When NiAs-type NiTe is calculated with r2SCAN, from the Fermi surface, the mean plasma frequency is 4.76 eV.
We ran r2SCAN, from the Fermi surface on CaN2Nb (space group R-3m) and found that its mean plasma frequency is 4.98 eV.
We ran r2SCAN, from the Fermi surface on GeHRhSr (space group P4/mmm) and found that its mean plasma frequency is 2.43 eV.
We ran r2SCAN, from the Fermi surface on Ag4Cd3Mg (space group Im-3m) and found that its mean plasma frequency is 8.50 eV.
We ran r2SCAN, from the Fermi surface on LiIn2S4 (space group Fd-3m) and found that its mean plasma frequency is 1.52 eV.
When Ge5Se6 (space group C2/m) is calculated with r2SCAN, from the Fermi surface, the mean plasma frequency is 2.90 eV.
We ran r2SCAN, from the Fermi surface on Ag2CuZn3 (space group P-3m1) and found that its mean plasma frequency is 8.99 eV.
We ran r2SCAN, from the Fermi surface on InPd2Sn (space group Fm-3m) and found that its mean plasma frequency is 6.52 eV.
When NbO6Sr2Zr (space group P21/c) is calculated with r2SCAN, from the Fermi surface, the mean plasma frequency is 2.45 eV.
When Ho2SrTe3 (space group P-3m1) is calculated with r2SCAN, from the Fermi surface, the mean plasma frequency is 2.95 eV.
We ran r2SCAN, from the Fermi surface on Ti4C3 (space group C2/m) and found that its mean plasma frequency is 3.52 eV.
We ran r2SCAN+rVV10, from the Fermi surface on F9Ge4O3 (space group R3) and found that its mean plasma frequency is 0.28 eV.
When Ge2Ni (space group Fm-3m) is calculated with r2SCAN, from the Fermi surface, the mean plasma frequency is 6.59 eV.
We ran r2SCAN, from the Fermi surface on BaIn2KNb4O12 (space group R-3m) and found that its mean plasma frequency is 2.90 eV.
When Al3Co (space group P63/mmc) is calculated with r2SCAN, from the Fermi surface, the mean plasma frequency is 3.70 eV.
When Ba2CuY (space group Cmcm) is calculated with r2SCAN, from the Fermi surface, the mean plasma frequency is 1.70 eV.